First-principles data

formula  space group  functional  minimum optical phonon frequency ω<sub>min</sub> at the Γ point (imaginary modes negative) [1/cm]
rhombohedral NiCo<sub>3</sub>TaTi  R3m, rhombohedral  PET-OMat-S (machine-learned potential)  -55.11